Formula & Space group & Case & Method & Remark & Result \\
\hline
(001) surface of rutile (P42/mnm) TiO2 & - & with water at a chemical potential of -1.0 eV from a free molecule's energy at 0 K, lowest termination found & r²SCAN+rVV10 & this method missed its lab check & surface energy 1.21 J/m² \\
the aqueous oxidation of the Si-Si bond of SiH(OH)-Si on an edge of a ten-atom cage cut from silicon and capped with H, as on a (100) face (a cluster model of silicon) by H2O2 & - & 3 further explicit waters, etchant at 1 mol/L, multistep oxidation & ωB97M-V/C-PCM//B3LYP-D4 & this method missed its lab check & complexation free energy at 25 °C (reactant complex minus separated reactants) 24.8 kJ/mol; G$_{rel}$ of the 1st intermediate (adduct, T = 25 °C, referenced to separated reactants) 77.6 kJ/mol; ΔG of TS2 vs. separated reactants (H transfer, 25 °C) 77.6 kJ/mol; Gibbs free energy of the second intermediate (adduct) relative to the separated reactants at 25 °C 71.2 kJ/mol; Gibbs energy of the third transition state relative to the separated reactants (Si-O forms, Si-Si breaks, O-O breaks and 3 H transfers, 25 °C) 85.1 kJ/mol; G(product complex) − G(separated reactants) at 25 °C -485.6 kJ/mol \\
gaseous GaMe(OH2) & - & name: aqua(methyl)gallium & PBE0-D3(BJ)//ωB97X-D3(BJ) & not checked against measurements & IP_vert 7.19 eV; IP_ad 6.86 eV \\
4H-SiC & - & Ti at an interstitial site, atoms exchanged with reservoirs of the pure elements & HSE06 & a lower state may be missing; a hybrid suits this metal reservoir poorly; not checked against measurements & charge-state 0 formation energy (E$_{F}$ at the VB maximum) 7.10 eV \\
the gas-phase dissociation Al(NH3) → Al + NH3 & - & - & ωB97M-V//ωB97X-D3(BJ) & not checked against measurements; a structure keeps a stray imaginary mode & bond strength (BDE, 0 K) 0.45 eV \\
a free-standing (100) film of 6 cation layers cut from monoclinic (P21/c) ZrO2 & - & at -1.5% biaxial strain, bare & r²SCAN+rVV10 & the same calculation in HSE06 missed its lab check; the k-mesh can miss a band edge & ionization energy (IE) from the bulk VBM to the mean vacuum level of the two faces 7.72 eV \\
amorphous InGaZnO4 & - & O atom (bonded to 2 In and 2 Zn; 3.53 Å from the defect) at interstitial H (charge -1; as a hydroxyl; nearest metals Ga at 2.5 Å, In at 2.7 Å, In at 2.9 Å, In at 2.9 Å and Zn at 3.0 Å) & r2SCAN & not checked against measurements; a learned potential made the glass; it may ionize in a larger cell; metals trap two of the electrons, and in HSE06 such forms are almost never as stable as charge +1; includes a lasting rearrangement of the glass; without the cell's charged background, about 0.2 eV higher per unit of positive charge; with the core hole its sign may differ & initial-state O 1s core-level binding energy shift relative to the O average in the defect-free film 0.34 eV; ΔE$_{B}$(O 1s, initial state) with respect to the same site in the defect-free cell -0.02 eV \\
Mo(N(CH3)2)4 adsorbed on Mo(110) precovered with 3.4 N(CH3)2 per nm² & - & lateral cell area: 1.75 nm² & RPBE//rev-vdW-DF2 & the same calculation in rev-vdW-DF2 missed its lab check on clean surfaces & E$_{ads}$ (negative if bound) 4.08 eV \\
Mg-doped rutile TiO$_{2}$ with 1 Mg replacing Ti and 1 O vacancy per 8 formula units & - & lowest-energy configuration found, (110) film under +2% biaxial strain, space group P1, ideal rutile axes with a ≤ b & r²SCAN+rVV10 & not checked against measurements; for one orientation of the dopants; the cell is polar, so this may be a frozen ferroelectric's response; undoped rutile TiO2 comes out much too soft; includes local shifts around the defects & P$_{ion}$ (formal charges) 13.6 μC/cm² \\
methylated a-SiO$_{2}$ (SiOCH model) with 2.8 Si-CH$_{3}$ and 1.4 OH per nm² & - & reaction O-H* + Al(iBu)3 → O-Al(iBu)2* + isobutane (Al(iBu)3 = triisobutylaluminium), 1.45 nm² supercell, gas pressure 10 Pa & transition-state theory on optB88-vdW//r²SCAN+rVV10 & r2SCAN+rVV10 missed its lab check on sticking probabilities; one patch of a glass that a learned potential made; the slab may have a lower form & log10 of the reverse rate constant in s⁻¹ at 250 °C -4.2; log10 of the probability of reaction per gas-surface collision at 250 °C 0.0 \\
monoclinic HfO$_{2}$(001) after amination, with 3.8 bridging NH$_{2}$ and 3.8 bridging OH per nm² & - & etch step *Hf + *OH + HBr(g) → *Hf-Br + H2O(g) (HBr turning OH into H2O), A = 1.06 nm² per surface cell & HSE06-D3(BJ)//r²SCAN+rVV10 & not checked against measurements; a lower path may exist; other bonds change too; the surface is metastable, as it has a lower form & activation energy of the reverse reaction, measured from the adsorbed products 1.37 eV; overall activation barrier including product desorption (maximum energy increase from any state to a subsequent one) 2.14 eV \\
SiCl_ad on the NiSi(111) facet terminated by both Ni and Si and already bearing Cl adatoms at an areal density of 3.5 nm⁻² & - & lateral cell area: 1.16 nm² & rev-vdW-DF2 & - & q$_{Bader}$(ads) 0.00 e; work function change upon adsorption, ΔΦ 0.00 eV; highest adsorbate normal-mode frequency (harmonic approximation) 557 1/cm \\
clean (100) surface of TiN & - & reaction MoCl5 → MoCl4* + Cl* at a full inhibitor layer of butanethiol (bound by BuSH → C4H9S* + ½ H2; 5.6 per nm²), slab cell with a surface area of 1.78 nm² & optB88-vdW//r²SCAN+rVV10 & not checked against measurements; other bonds change too; the inhibitors move aside, over an unknown barrier; the reference layer relaxed to a lower form & E(adsorbed products) − E(separated reactants) 0.03 eV \\
the gas-phase dissociation WF2Cl4⁺ → WFCl4⁺ + F & - & - & ωB97M-V//ωB97X-D3(BJ) & not checked against measurements & energy change on dissociation at 0 K 2.15 eV \\
indium gallium oxide (amorphous, 2 In per 1 Ga) & - & O atom (bonded to 2 In and 1 Ga; 2.47 Å from the defect) at an O vacancy holding one H (charge +1; as H on metal; the missing O was bonded to 1 In and 2 Ga; nearest metals Ga at 2.1 Å, Ga at 2.5 Å, In at 3.1 Å, Ga at 3.2 Å and Ga at 3.6 Å) & r2SCAN & such values missed their lab check; a learned potential made the glass & oxygen-17 quadrupolar coupling C_Q 4.66 MHz; EFG asymmetry parameter η 0.44 \\
elementary step CH$_{3}$CHCH$_{3}$* + * → CH$_{3}$CCH$_{3}$* + H* on W(110) & - & - & harmonic transition-state theory on optB88-vdW//rev-vdW-DF2 & the same calculation in rev-vdW-DF2 missed its lab check on barriers & log10 of the forward rate constant in s⁻¹ at 200 °C 8.5; log10 of the forward rate constant in s⁻¹ at 300 °C 9.3; log10 of the forward rate constant in s⁻¹ at 400 °C 9.8; log10 of the reverse rate constant in s⁻¹ at 300 °C, per site at unit coverages 5.8 \\
PbHgNa$_{2}$ & #63 & crystal structure from r²SCAN, lattice constants ordered c < b < a & LAK & - & ballistic conductance per unit area across the (111) plane 0.0899 ×10¹⁵ S/m² \\
step in which adsorbed CH$_{2}$CO and adsorbed O react to give adsorbed CHCO and adsorbed OH on Ni(111) & - & - & rev-vdW-DF2 & not checked against measurements & reaction energy for separately adsorbed reactants and products -0.20 eV \\
amorphous indium gallium zinc oxide with an atomic ratio of In:Ga:Zn = 5:1:6 & - & O atom (bonded to 2 In and 2 Zn; 2.42 Å from the defect) at interstitial H (charge -1; as a hydroxyl; nearest metals Zn at 2.3 Å, Zn at 2.4 Å, Zn at 2.8 Å, Zn at 2.8 Å and In at 2.8 Å) & r2SCAN & not checked against measurements; a learned potential made the glass; it may ionize in a larger cell; metals trap two of the electrons, and in HSE06 such forms are almost never as stable as charge +1; includes a lasting rearrangement of the glass; without the cell's charged background, about 0.2 eV higher per unit of positive charge; with the core hole its sign may differ & initial-state O 1s core-level binding energy shift relative to the O average in the defect-free film -0.26 eV; ΔE$_{B}$(O 1s, initial state) with respect to the same site in the defect-free cell -0.17 eV \\
bulk crystalline MgF$_{2}$ & P42/mnm & etch reaction MgF2(s) + 2 NH3(g) → MgF2(NH3)2(g) & HSE06-D3(BJ)//r²SCAN+rVV10 & only r2SCAN+rVV10 has a lab check's verdict & energy change of the overall reaction per etched atom 2.00 eV \\
C$_{2}$H$_{4}$ overlayer on the Si-terminated (011) face of IrSi (b < a < c axis setting) & - & lateral cell area: 1.57 nm² & rev-vdW-DF2 & not checked against measurements; a forced packing, past saturation & integral adsorption energy per adsorbate at 6.4 nm⁻² (negative if bound) -0.85 eV; integral adsorption energy per adsorbate at 7.6 nm⁻² (negative if bound) -0.24 eV \\
the reaction O2* → 2 O* on Si-terminated tetragonal MoSi2(112) precovered with 12.1 O per nm² & - & 1.24 nm² cell & harmonic transition-state theory on optB88-vdW//rev-vdW-DF2 & the same calculation in rev-vdW-DF2 missed its lab check on clean surfaces' barriers; the surface itself rearranges; the layer rearranges into a higher form than its reference, and a lower one may exist; the layer has a lower arrangement that the search missed; may include a further rebuilding of the surface; the path may rise further; only an estimate, as no saddle converged & log10 of the reverse rate constant in s⁻¹ at 300 °C, per site at unit coverages -21.3 \\
amorphous indium gallium zinc oxide with an atomic ratio of In:Ga:Zn = 2:1:1 & - & O atom (bonded to 1 In and 2 Ga; 3.81 Å from the defect) at an O vacancy holding two H (charge +2; as one H on metal and a hydroxyl; the missing O was bonded to 2 Ga and 1 Zn; nearest metals Ga at 1.8 Å, Ga at 1.9 Å, Zn at 2.1 Å, Ga at 2.5 Å and Ga at 3.7 Å) & HSE06 on r²SCAN geometries & such values missed their lab check; a learned potential made the glass & oxygen-17 quadrupolar coupling C_Q 5.83 MHz \\
H-covered Si(001)-2×1 & - & reaction SnH4(g) + H* → SnH3* + H2(g) (exchange with a surface group; the two bonds swap partners) at a surface Ge atom next to Ge, 2.36 nm² cell & transition-state theory on RPBE//r²SCAN+rVV10 & not checked against measurements & base-10 logarithm of the per-site rate (s⁻¹, per free site) of barrier crossing from the gas at 1 Torr and 400 °C -11.7; base-10 logarithm of the per-site rate (s⁻¹, per free site) of barrier crossing from the gas at 1 Torr and 600 °C -8.2; base-10 logarithm of the per-site rate (s⁻¹, per free site) of barrier crossing from the gas at 1 Torr and 800 °C -6.0; base-10 logarithm of the per-site rate (s⁻¹, per free site) of barrier crossing from the gas at 1 Torr and 1000 °C -4.5 \\